(100)-oriented NiIrLaAs2 surface [P4/nmm], 8.7 Å film
functional: PBE
⟨d_NN⟩: 2.524 Å
film thickness t from the outermost nuclear positions: 7.112 Å
minimum interatomic distance: 2.337 Å

Li, (11-20)-cut slab, about 8 Å thick, with Y for the outermost Li
functional: PBEsol
⟨d_NN⟩: 3.039 Å
distance between the outermost atomic planes: 7.007 Å
nearest-neighbour separation between a substitutional atom and the host film: 3.217 Å

(11-20)-oriented VGaC2 surface [P63mc], 6.6 Å film
functional: PBEsol
⟨d_NN⟩: 1.889 Å
film thickness t from the outermost nuclear positions: 5.292 Å
minimum interatomic distance: 1.817 Å

(11-20)-oriented GaSe surface [P63/mmc], 13.4 Å film
functional: PBE
⟨d_NN⟩: 2.697 Å
film thickness t from the outermost nuclear positions: 11.58 Å
minimum interatomic distance: 2.503 Å

BN [P-6m2], 2D sheet, 3 layers
functional: r²SCAN+rVV10
⟨d_NN⟩: 1.443 Å
distance between the outermost atomic planes: 6.556 Å
mean interlayer distance: 3.277 Å

(11-20)-oriented SnMgN2 surface [R3m], 6.7 Å film
functional: LDA
⟨d_NN⟩: 1.989 Å
film thickness t from the outermost nuclear positions: 5.210 Å
minimum interatomic distance: 1.923 Å

InAlBi2 [R-3m], (11-20) surface, 6.4 Å film
functional: PBE
⟨d_NN⟩: 2.931 Å
film thickness t from the outermost nuclear positions: 5.284 Å
minimum interatomic distance: 2.744 Å

Ga2NAs [C2/m], (110) surface, 10.2 Å film
functional: PBEsol
⟨d_NN⟩: 1.939 Å
film thickness t from the outermost nuclear positions: 9.446 Å
minimum interatomic distance: 1.870 Å

(010)-oriented NbTaHfC3 surface [Imm2], 4.5 Å film
functional: r²SCAN
⟨d_NN⟩: 2.164 Å
film thickness t from the outermost nuclear positions: 2.314 Å
minimum interatomic distance: 2.103 Å

(11-20)-oriented AlIn2Sb3 surface [P3m1], 9.1 Å film
functional: r²SCAN
⟨d_NN⟩: 2.744 Å
film thickness t from the outermost nuclear positions: 7.647 Å
minimum interatomic distance: 2.655 Å

(11-20)-oriented CaFI surface [P63/mmc], 11.0 Å film
functional: PBE
⟨d_NN⟩: 2.474 Å
film thickness t from the outermost nuclear positions: 8.998 Å
minimum interatomic distance: 2.150 Å

(010)-oriented Al3Ni surface [C2/m], 8.3 Å film
functional: PBEsol
⟨d_NN⟩: 2.530 Å
film thickness t from the outermost nuclear positions: 7.194 Å
minimum interatomic distance: 2.399 Å